Task: estimate the GW (G0W0@HSE06) result for Ba2Cu2HfSe5 (C2/m).
Answer: theoretical lowest direct bandgap 1.36 eV, theoretical band gap with SOC 1.09 eV and theoretical smallest direct gap including spin–orbit coupling (SOC) 1.33 eV

Task: estimate the r2SCAN with HSE06 band edges result for the Ba self-interstitial in barium aluminum oxide BaAl4O7 (Pnma) (in the growth that favours it most) (remark: further charges may be stable).
Answer: E_form (EF at midgap) 0.53 eV

Task: estimate the r2SCAN+rVV10 result for C6H16AuBF4N4 (C2/c).
Answer: electric field gradient (EFG) Vzz at gold nuclei -96.8 ×10²¹ V/m², gold electric field gradient (EFG) asymmetry parameter 0.07, magnitude of the Au quadrupole coupling constant 1280 MHz, frequency of the uppermost Au NQR line 641 MHz and electric field gradient (EFG) Vzz at boron nuclei 0.02 ×10²¹ V/m²

Task: estimate the r2SCAN meta-GGA result for RaFeAsO (P4/nmm).
Answer: electric field gradient (EFG) Vzz at radium nuclei 6.16 ×10²¹ V/m², radium electric field gradient (EFG) asymmetry parameter 0.05, electric field gradient (EFG) Vzz at iron nuclei 3.57 ×10²¹ V/m², iron electric field gradient (EFG) asymmetry parameter 0.00, electric field gradient (EFG) Vzz at arsenic nuclei -4.14 ×10²¹ V/m² and arsenic electric field gradient (EFG) asymmetry parameter 0.01

Q: What does r2SCAN with HSE06 band edges give for interstitial Sn in rutile SnO2 (P42/mnm) (remark: further charges may be stable)?
A: The (3+/1+) charge transition level above the VBM is 2.75 eV and the (3+/1+) charge transition level below the CBM is 0.10 eV.

Task: estimate the r2SCAN meta-GGA result for Ir-193 Mossbauer data on Mg4IrCu2 intermetallic (R-3m).
Answer: Mössbauer quadrupole splitting of iridium -0.76 mm/s, electric field gradient (EFG) Vzz at iridium nuclei -4.95 ×10²¹ V/m² and iridium electric field gradient (EFG) asymmetry parameter 0.00

Q: What does r2SCAN + SOC give for V5Se2S6 (C2/m)?
A: The Se orbital moment for magnetization along [1 0 −0.41] is 0.005 Bohr magnetons and the Se orbital magnetic moment (spin quantization axis along b) is 0.006 Bohr magnetons.

Q: What does r2SCAN + SOC give for the strontium manganese silicide SrMn2Si2 (I4/mmm)?
A: The orbital contribution to the Mn magnetic moment with spins oriented along the c axis is 0.008 Bohr magnetons and the orbital contribution to the Mn magnetic moment with spins oriented along the a axis is 0.011 Bohr magnetons.

Q: What does r2SCAN + SOC give for positive charge carriers (holes) in tantalum platinum telluride TaPtTe5 (Cmcm) (remark: The undoped crystal's own electrons and holes change the coefficient by 10 μV/K or more up to 10²¹ per cm³ at 300 K, up to 10²¹ at 600 K and up to 10²¹ at 900 K, and the second set's often at heavier doping and lower temperature too. Those values hang on the overlap, and on giving electrons and holes the same relaxation time. r2SCAN can close a real gap)?
A: The Seebeck coefficient α for a doping density of 1e+18/cm³ at 900 K is 7 μV K⁻¹, the Seebeck coefficient α for a doping density of 1e+19/cm³ at 900 K is 7 μV K⁻¹, the Seebeck coefficient α for a doping density of 1e+20/cm³ at 900 K is 7 μV K⁻¹ and the Seebeck coefficient α for a doping density of 1e+21/cm³ at 900 K is 2 μV K⁻¹.

Task: estimate the r2SCAN meta-GGA result for Y2TiAl3 intermetallic (R-3m) (remark: The state that began with all its spins parallel has lost its moments, and lies 22 meV per spin above this order in r2SCAN, which is far less than parallel spins do in the model. So its spins don't follow the model, and none of these values can be relied on).
Answer: width of the magnon spectrum 246 meV and maximum magnon velocity 170 km/s

Task: estimate the r2SCAN + SOC result for the zirconium chromium germanide ZrCr3Ge2 (P63/mmc).
Answer: orbital contribution to the Zr magnetic moment with spins oriented along the c axis -0.014 Bohr magnetons and orbital contribution to the Zr magnetic moment with spins oriented along the a axis -0.009 Bohr magnetons

Task: estimate the r2SCAN meta-GGA result for Sr4Ru3O10 (Cmce).
Answer: stiffness constant D in the magnon dispersion E = Dq² 208 meV Å² and exchange stiffness 2.3 pJ/m